Calculated properties

r2SCAN+rVV10 predicts that Pb3O2(SO4) (P21/m) has a hole mass (along a) of 1.6 m_e and a hole mass (along b) of 2.7 m_e.
r2SCAN+rVV10 predicts that C4H10HgS2 (C2/c, no. 15) has a hole mass (along a) of 1.1 m_e and a hole mass (along b) of 2.4 m_e.
r2SCAN gives Y4Si2O7S3 (I41/amd, no. 141) a hole mass (in the ab plane) of 7.5 m_e and a hole mass (along c) of 3.8 m_e.
r2SCAN+U gives Rb3CoO4 (Imm2, no. 44) a hole mass (along a) of 3.0 m_e, a hole mass (along b) of 6.8 m_e and a hole mass (along c) of 12 m_e.
r2SCAN gives BaAg2Ta2O7 (I4/mmm) a hole mass (in the ab plane) of 2.4 m_e and a hole mass (along c) of 1.9 m_e.
r2SCAN+rVV10 gives Cs2Mg2SnTe4 (C2/m) a hole mass (along b) of 0.42 m_e, a hole mass (at 3° from c) of 1.0 m_e and a hole mass (at 3° from the normal to the bc plane) of 3.8 m_e.
r2SCAN+rVV10 predicts that Cs2NpCl4F2 (C2/m, no. 12) has a hole mass (along b) of 28 m_e.
r2SCAN gives CaMgNbO4F (C2/c, no. 15) a hole mass (at 11° from the normal to the bc plane) of 2.5 m_e, a hole mass (at 11° from c) of 10 m_e and a hole mass (along b) of 17 m_e.
r2SCAN predicts that LiRhGeO4 (Imma) has a hole mass (along b) of 9.1 m_e and a hole mass (along a) of 9.6 m_e.
r2SCAN+U gives La5Mo4O16 (P1, no. 1) a hole mass (at 2° from [1−10]) of 1.6 m_e and a hole mass (at 3° from [110]) of 8.9 m_e.
r2SCAN+rVV10 predicts that C8H16BrCoN4O5 (P21/m, no. 11) has a hole mass (along b) of 1.7 m_e and a hole mass (along a) of 3.1 m_e.
r2SCAN+rVV10 gives Sr3CaS4 (P4/mmm) a hole mass (in the ab plane) of 0.90 m_e and a hole mass (along c) of 1.0 m_e.
r2SCAN+U predicts that WO(PO4) (Pna21, no. 33) has a hole mass (along b) of 1.7 m_e, a hole mass (along c) of 2.1 m_e and a hole mass (along a) of 23 m_e.
r2SCAN+rVV10 gives K3Dy2BiTe6 (C2/m, no. 12) a hole mass (along a) of 1.4 m_e, a hole mass (along b) of 1.4 m_e and a hole mass (normal to the ab plane) of 4.0 m_e.
r2SCAN gives RbRu(SO4)2 (C2/m, no. 12) a hole mass (along a) of 4.8 m_e and a hole mass (along b) of 6.7 m_e.
r2SCAN+rVV10 gives Mg3BiSb (P-1, no. 2) a hole mass (along a) of 0.19 m_e, a hole mass (at 16° from [01−1]) of 1.6 m_e and a hole mass (at 15° from [011]) of 3.8 m_e.
r2SCAN+rVV10 predicts that TlHgIrCl6 (P312, no. 149) has a hole mass (in the ab plane) of 2.7 m_e and a hole mass (along c) of 1.3 m_e.
r2SCAN+U+rVV10 gives Ni3(PO4)2·8H2O (C2/m, no. 12) a hole mass (at 4° from c) of 5.2 m_e and a hole mass (at 4° from the normal to the bc plane) of 25 m_e.
r2SCAN gives CaLaNpO6 (P-31c, no. 163) a hole mass (in the ab plane) of 7.8 m_e and a hole mass (along c) of 1.5 m_e.
r2SCAN gives Ca2AgNpO6 (C2/m, no. 12) a hole mass (along c) of 1.6 m_e, a hole mass (along b) of 2.6 m_e and a hole mass (normal to the bc plane) of 48 m_e.
r2SCAN+U predicts that Ni2PdF6 (P42/mnm, no. 136) has a hole mass (in the ab plane) of 2.6 m_e.
r2SCAN+rVV10 predicts that Rb3TeSe (P-6, no. 174) has a hole mass (along c) of 0.71 m_e.
r2SCAN+U gives FeSbO4 (I-4m2, no. 119) a hole mass (in the ab plane) of 5.8 m_e and a hole mass (along c) of 6.2 m_e.
r2SCAN+rVV10 gives Cs3NdHo2Se6 (C2/m, no. 12) a hole mass (along a) of 0.56 m_e, a hole mass (along b) of 0.56 m_e and a hole mass (normal to the ab plane) of 3.9 m_e.